{"compound": "amorphous InGaZnO4 with a low mass density of 5.24 g cm⁻³", "system": "O atom (bonded to 1 Ga and 2 Zn; 3.31 Å from the defect) at an O vacancy (charge +2; the missing O was bonded to 1 In and 2 Zn; nearest metals Zn at 2.2 Å, In at 2.4 Å, Zn at 3.0 Å, Ga at 3.1 Å and Ga at 3.2 Å)", "method": "LAK on r2SCAN geometries", "remark": "such values missed their lab check; a learned potential made the glass", "quadrupole coupling C_Q of ¹⁷O [MHz]": 5.05}